With r²SCAN+rVV10, we obtain for initially clean m-ZrO$_2$($\bar{1}$11) with an adsorbed HCl density of 5.3 × 10¹⁴ cm⁻² (simulation cell with a 1.33 nm² cross-section parallel to the surface) (remark: a rebuilt layer, which a real surface needn't reach) an initial mean Bader charge of surface O later bonded to 1 added H of -1.31 e, a Q$_{Bader}$ (mean, after modification) of surface O bonded to 1 added H of -1.33 e, a mean d(O–Zr) of intact back bonds, pre-modification, surface O receiving 1 added H of 2.154 angstrom and an average backbond length to Zr after the modification for surface O bound to 1 of the added H (intact backbonds only) of 2.237 angstrom.
With r²SCAN+rVV10, we obtain for fluorinated wurtzite-type ZnO(10$\bar{1}$0) (restructured, F-bearing) after a surface HF uptake of 4.5 molecules/nm² (simulation cell with a 1.34 nm² cross-section parallel to the surface) (remark: a rebuilt layer, which a real surface needn't reach) an initial mean Bader charge of surface Zn later bonded to 1 added F of 1.37 e, a Q$_{Bader}$ (mean, after modification) of surface Zn bonded to 1 added F of 1.43 e, a mean bond distance ⟨r⟩ before surface treatment for the surviving backbonds to F and O of a surface Zn atom to which the treatment attaches 1 new F of 1.995 angstrom and a post-modification mean length of intact back-bonds to F and O at surface Zn sites with 1 added F of 2.052 angstrom.
Calculations on fully dehydroxylated, siloxane-bridged α-quartz SiO$_2$(0001) following uptake of 7.0 HCl/nm² on the clean surface (simulation cell with a 1.44 nm² cross-section parallel to the surface) with r²SCAN+rVV10 (remark: a rebuilt layer, which a real surface needn't reach) yield an initial mean Bader charge of surface O later bonded to 1 added H of -1.67 e, a Q$_{Bader}$ (mean, after modification) of surface O bonded to 1 added H of -1.47 e, a mean d(O–Si) of intact back bonds, pre-modification, surface O receiving 1 added H of 1.609 angstrom and an average backbond length to Si after the modification for surface O bound to 1 of the added H (intact backbonds only) of 1.605 angstrom.
Calculations on initially clean cubic TaN(100) with 2.6 nm⁻² of N replaced, each by 3 F (simulation cell with a 0.77 nm² cross-section parallel to the surface) with r²SCAN+rVV10 (remark: r2SCAN+rVV10's magnetism here may be an artefact; the starting surface has a lower form) yield an initial mean Bader charge of surface Ta later bonded to 1 added F of 1.90 e, a Q$_{Bader}$ (mean, after modification) of surface Ta bonded to 1 added F of 2.04 e, a mean d(Ta–N) of intact back bonds, pre-modification, surface Ta receiving 1 added F of 2.185 angstrom and an average backbond length to N after the modification for surface Ta bound to 1 of the added F (intact backbonds only) of 2.204 angstrom.
With r²SCAN+rVV10, we obtain for initially bare amorphous Al2O3, after adsorbing 9.9 HCl per nm² (1.11 nm² cell) (remark: a rebuilt layer, which a real surface needn't reach; one patch of a glass that a learned potential made) an initial mean Bader charge on lifted surface Al with 3 bonds to added Cl of 2.57 e, a ⟨q$_{Bader}$⟩ after modification, lifted surface Al bonded to 3 added Cl of 2.50 e, an Al–O bond length before modification, averaged over the intact back bonds of raised surface Al bonded to 3 added Cl of 1.860 angstrom and a final mean length of the Al–O back bonds that survive modification, for surface Al lifted and bonded to 3 added Cl of 1.819 angstrom.
With r²SCAN+rVV10, we obtain for N adsorbed on clean Mo(100), coverage 15.2 nm⁻² (simulation cell with a 0.79 nm² cross-section parallel to the surface) (remark: a rebuilt layer, which a real surface needn't reach; r2SCAN+rVV10's magnetism here may be an artefact) an initial mean Bader charge of surface Mo later bonded to 4 added N of -0.06 e, a Q$_{Bader}$ (mean, after modification) of surface Mo bonded to 4 added N of 1.28 e, an average initial length of the Mo–Mo back bonds left unbroken by the modification, for surface Mo atoms that bond to 4 added N of 2.708 angstrom and an average length of the unbroken Mo–Mo back bonds after surface modification, for surface Mo atoms with 4 added N attached of 2.896 angstrom.
With r²SCAN+rVV10, we obtain for bare NiAl(110) following oxygen adsorption, 4.3 × 10¹⁴ cm⁻² O added (simulation cell with a 0.92 nm² cross-section parallel to the surface) an initial mean Bader charge of surface Al later bonded to 2 added O of 1.51 e, a Q$_{Bader}$ (mean, after modification) of surface Al bonded to 2 added O of 2.15 e, a mean d(Al–Ni) of intact back bonds, pre-modification, surface Al receiving 2 added O of 2.508 angstrom and an average backbond length to Ni after the modification for surface Al bound to 2 of the added O (intact backbonds only) of 2.659 angstrom.
With r²SCAN+rVV10, we obtain for a rearranged form of amorphous InGaZnO4 with OH, after adsorbing 6.9 HF per nm² (1.16 nm² cell) (remark: a rebuilt layer, which a real surface needn't reach; one patch of a glass that a learned potential made) an initial mean Bader charge of surface In later bonded to 1 added F of 1.93 e, a Q$_{Bader}$ (mean, after modification) of surface In bonded to 1 added F of 1.99 e, a mean d(In–O) of intact back bonds, pre-modification, surface In receiving 1 added F of 2.139 angstrom and an average backbond length to O after the modification for surface In bound to 1 of the added F (intact backbonds only) of 2.199 angstrom.
Calculations on hydroxylated bixbyite In2O3(111), with 3.4 bridging OH per nm², after adsorbing 4.5 HF per nm² (1.78 nm² cell) with r²SCAN+rVV10 (remark: a rebuilt layer, which a real surface needn't reach) yield an initial mean Bader charge of surface O later bonded to 1 added H of -1.25 e, a Q$_{Bader}$ (mean, after modification) of surface O bonded to 1 added H of -1.26 e, a mean d(O–In) of intact back bonds, pre-modification, surface O receiving 1 added H of 2.161 angstrom and an average backbond length to In after the modification for surface O bound to 1 of the added H (intact backbonds only) of 2.216 angstrom.
With r²SCAN+rVV10, we obtain for bare TiN(100) following hydrogen adsorption, 2.8 × 10¹⁴ cm⁻² H added (simulation cell with a 0.71 nm² cross-section parallel to the surface) an initial mean Bader charge of surface Ti later bonded to 1 added H of 1.84 e, a Q$_{Bader}$ (mean, after modification) of surface Ti bonded to 1 added H of 1.91 e, a mean d(Ti–N) of intact back bonds, pre-modification, surface Ti receiving 1 added H of 2.092 angstrom and an average backbond length to N after the modification for surface Ti bound to 1 of the added H (intact backbonds only) of 2.148 angstrom.
Calculations on hydroxylated rutile SnO2(110), with 4.7 terminal OH and 4.7 bridging OH per nm², after adsorbing 1.6 HCl per nm² (simulation cell with a 1.29 nm² cross-section parallel to the surface) with r²SCAN+rVV10 (remark: sensitive to the slab's thickness) yield an initial mean Bader charge of surface Sn later bonded to 1 added Cl of 2.60 e, a Q$_{Bader}$ (mean, after modification) of surface Sn bonded to 1 added Cl of 2.54 e, a mean d(Sn–O) of intact back bonds, pre-modification, surface Sn receiving 1 added Cl of 2.078 angstrom and an average backbond length to O after the modification for surface Sn bound to 1 of the added Cl (intact backbonds only) of 2.063 angstrom.
With r²SCAN+rVV10, we obtain for a restructured bare (001) surface of monoclinic HfO$_2$ following exchange of 5.7 oxygen atoms per nm² for 2 Br apiece (simulation cell with a 1.05 nm² cross-section parallel to the surface) (remark: a rebuilt layer, which a real surface needn't reach) an initial mean Bader charge of surface Hf later bonded to 2 added Br of 2.65 e, a Q$_{Bader}$ (mean, after modification) of surface Hf bonded to 2 added Br of 2.60 e, a mean d(Hf–O) of intact back bonds, pre-modification, surface Hf receiving 2 added Br of 2.152 angstrom and an average backbond length to O after the modification for surface Hf bound to 2 of the added Br (intact backbonds only) of 2.087 angstrom.
With r²SCAN+rVV10, we obtain for the rearranged bare (010) surface of β-Ga$_2$O$_3$ after fluorine replaces 10.2 oxygen atoms per square nanometer in a ratio of 2 F to one O (simulation cell with a 1.37 nm² cross-section parallel to the surface) (remark: a rebuilt layer, which a real surface needn't reach) an initial mean Bader charge of surface Ga later bonded to 4 added F of 1.94 e, a Q$_{Bader}$ (mean, after modification) of surface Ga bonded to 4 added F of 2.14 e, a mean d(Ga–O) of intact back bonds, pre-modification, surface Ga receiving 4 added F of 1.927 angstrom and an average backbond length to O after the modification for surface Ga bound to 4 of the added F (intact backbonds only) of 1.918 angstrom.
Calculations on GaN(0001) having three Ga–OH and one Ga–H$_2$O per four top-layer Ga atoms, with 1.0 Ga–OH per nm² then converted to Ga–Cl (simulation cell with a 1.05 nm² cross-section parallel to the surface) with r²SCAN+rVV10 (remark: the polar slab has an unscreened field; the starting surface has a lower form) yield an initial mean Bader charge of surface Ga later bonded to 1 added Cl of 1.74 e, a Q$_{Bader}$ (mean, after modification) of surface Ga bonded to 1 added Cl of 1.66 e, a mean d(Ga–N) of intact back bonds, pre-modification, surface Ga receiving 1 added Cl of 1.950 angstrom and an average backbond length to N after the modification for surface Ga bound to 1 of the added Cl (intact backbonds only) of 1.943 angstrom.
Calculations on the (2×2) phase of oxygen on Ru(0001) (0.25 monolayer, threefold hcp sites) after fluorine adsorption to a coverage of 15.9 atoms nm⁻² (simulation cell with a 1.01 nm² cross-section parallel to the surface) with r²SCAN+rVV10 (remark: a rebuilt layer, which a real surface needn't reach) yield an initial mean Bader charge on lifted surface Ru with 5 bonds to added F of -0.01 e and a ⟨q$_{Bader}$⟩ after modification, lifted surface Ru bonded to 5 added F of 2.17 e.
Calculations on N adsorbed on clean Cu(111), coverage 6.1 nm⁻² (simulation cell with a 0.66 nm² cross-section parallel to the surface) with r²SCAN+rVV10 (remark: a rebuilt layer, which a real surface needn't reach) yield an initial mean Bader charge of surface Cu later bonded to 1 added N of -0.01 e, a Q$_{Bader}$ (mean, after modification) of surface Cu bonded to 1 added N of 0.21 e, an average initial length of the Cu–Cu back bonds left unbroken by the modification, for surface Cu atoms that bond to 1 added N of 2.513 angstrom and an average length of the unbroken Cu–Cu back bonds after surface modification, for surface Cu atoms with 1 added N attached of 2.552 angstrom.